{"compound": "Mg30MnTiO32", "space_group": "P4/mmm", "method": "r2SCAN+U", "gap slope with pressure [meV/GPa]": 40.1, "computed gap slope with log volume [eV]": -6.67, "log moment slope with log volume": 0.02, "hydrostatic bulk modulus [GPa]": 166}
{"compound": "rhombohedral Gd₂Fe₁₇", "space_group": "No. 166", "method": "r²SCAN", "field gradient Vzz (Gd) [×10²¹ V/m²]": 6.15, "field gradient's asymmetry (Gd)": 0.00, "quadrupole coupling size (Gd) [MHz]": 189, "highest NQR line (Gd) [MHz]": 94.4}
{"compound": "TlPbYCl₆", "space_group": "No. 163", "method": "r2SCAN+rVV10", "energy above hull [meV/atom]": 56, "cohesive energy [eV/atom]": 3.89, "density [g/cm³]": 4.06, "formation energy with spin-orbit coupling [eV/atom]": -1.873}
{"compound": "Ir₂Ga₁₃", "space_group": "No. 2", "method": "r²SCAN", "nearest neighbours (Ir–Ga) [Å]": 2.46, "nearest neighbours (Ga–Ga) [Å]": 2.53}